First-principles data

Hf₂ZrTi₄N₇ (I4mm), Cl substitutional on N (site 5 of 7), 7.14% Cl doping / DFT-PBE / electronic DOS in a window of about ±0.4 eV centered on the Fermi energy: 0.386 states/eV per atom
MnFe₃ (P4/mmm) / DFT-PBEsol / electronic DOS in a window of about ±0.4 eV centered on the Fermi energy: 1.182 states/eV per atom / near-E_F spin polarization: 46.35 % / largest local spin magnetic moment μ_spin: 2.053 μB
Ta₃S₄ (C2/m) / DFT (LDA) / electronic DOS in a window of about ±0.4 eV centered on the Fermi energy: 0.441 states/eV per atom
RuNiSi₄ (P4/mmm), Pt substitutional on Ru, 1 of 4 replaced / DFT-PBE / electronic DOS in a window of about ±0.4 eV centered on the Fermi energy: 0.283 states/eV per atom
ordered In₀.₅Ga₀.₅Bi (P4̄m2) / WC / electronic DOS in a window of about ±0.4 eV centered on the Fermi energy: 0.345 states/eV per atom
ordered Sn₀.₅Ge₀.₅Se₂ (P2/m) / DFT (LDA) / electronic DOS in a window of about ±0.4 eV centered on the Fermi energy: 0.275 states/eV per atom
HfZr₂CN₂ (Fmm2) / PW91 (remark: doubtful: the k-mesh, or the interpolation on it, may be too coarse) / electronic DOS in a window of about ±0.4 eV centered on the Fermi energy: 0.247 states/eV per atom
HfZr2TiSi4 (Pm), Sc substituting for Zr (site 1 of 2), 1 in 8 / DFT-r2SCAN / electronic DOS in a window of about ±0.4 eV centered on the Fermi energy: 0.330 states/eV per atom
cubic Laves phase YRh₂, La substitutional on Y, 25% La doping / DFT (LDA) / electronic DOS in a window of about ±0.4 eV centered on the Fermi energy: 0.687 states/eV per atom
Zr4C3N (R-3m), S substituting for N, 1 in 4 / DFT-PBE / electronic DOS in a window of about ±0.4 eV centered on the Fermi energy: 0.193 states/eV per atom
RbKBa3Sr3 (Pm) / r²SCAN+D4 / electronic DOS in a window of about ±0.4 eV centered on the Fermi energy: 1.355 states/eV per atom
NbSF₂ (P4/mmm), Ta substitutional on Nb, 25% Ta doping / DFT-r2SCAN / electronic DOS in a window of about ±0.4 eV centered on the Fermi energy: 0.463 states/eV per atom